First-principles data

carbon in place of silicon close to where SiO2 meets the polar surfaces of the 4H polytype of SiC, 1.4 Å deep in 4H-SiC from interface 2, SiO2 on the (000-1) C face, 4-fold C-coordinated site | TASK (remark: one site in one model; includes a wider rearrangement of the stack; the same calculation in HSE06 missed its lab check) | effective U for charge state +1: -1.18 eV | effective U for charge state -1: -0.13 eV
reaction CoCp2* → Co(cyclo[CCHCHCHCH])(Cp)* + H* on Co/Si-terminated CoSi(100) precovered with 20.5 Co per nm², A = 1.56 nm² | optB88-vdW//rev-vdW-DF2 (remark: the same calculation in rev-vdW-DF2 missed its lab check on clean surfaces' barriers; it may split as it lands) | activation energy from the adsorbed reactant: 0.61 eV
diamond cubic Si (Fd-3m), Sn on Si's site next to interstitial N, charge +1, atom: Sn with 5 Si at 2.55 to 3.22 Å, part of the defect | PBEsol ΔSCF on r2SCAN geometries (remark: such values missed their lab check, which had only other elements; one k-point can split like atoms by about 0.3 eV) | ΔE_B(Sn 3d) relative to Sn_Si (q = 0): 0.54 eV
amorphous InGaZnO4 quenched at 270 K/ps, Zn atom (bonded to 5 O; to 4 O without the defect; 2.40 Å from the defect) at interstitial H (charge -1; as a hydroxyl; nearest metals Zn at 2.4 Å, Zn at 2.5 Å, In at 2.7 Å, In at 2.8 Å and Ga at 3.2 Å) | DFT-r2SCAN (remark: not checked against measurements; a learned potential made the glass; metals trap two of the electrons, and in HSE06 such forms are almost never as stable as charge +1; without the cell's charged background, about 0.2 eV higher per unit of positive charge; with the core hole its sign may differ) | Zn 1s BE shift (initial state only) vs. mean Zn BE of the defect-free film: -0.38 eV | initial-state contribution to the Zn 1s binding energy shift, referenced to the same atom with no defect present: -0.36 eV
the reaction CHCHCCH* → C2H2* + CHC* on Si-terminated IrSi(011) (axes b < a < c) | harmonic transition-state theory on RPBE//rev-vdW-DF2 | log10 of the forward rate constant in s⁻¹ at 200 °C: -11.5 | log10 of the forward rate constant in s⁻¹ at 300 °C: -7.1 | log10 of the forward rate constant in s⁻¹ at 400 °C: -4.0 | common logarithm of the rate constant of the back reaction in s⁻¹ per site, at 300 °C and unit coverages: 1.4
a free-standing (110) film of 5 cation layers cut from rutile (P42/mnm) SnO2, bare | r2SCAN+rVV10 (remark: not checked against measurements) | mean cation Bader charge Q_B in cation layer 1 from the surface, averaged over the upper and lower faces: 2.52 e | mean cation Bader charge Q_B in cation layer 2 from the surface, averaged over the upper and lower faces: 2.60 e | mean cation Bader charge Q_B in cation layer 3 from the surface, averaged over the upper and lower faces: 2.60 e
ZrSiO4 (I41/amd), vacancy of O, charge -1, spin 1/2, about Cs symmetry, nucleus: Zr with 7 O at 2.11 to 2.29 Å, 3.56 Å from the atom with the most spin | PBEsol on HSE06 geometries | N↑ − N↓ in the atom's Voronoi cell: 0.067 electrons
gaseous WH2F⁻, quintet, anion of: fluorodihydridotungsten | ωB97M-V//ωB97X-D3(BJ) | electronic energy of the triplet state with respect to the quintet state: 0.20 eV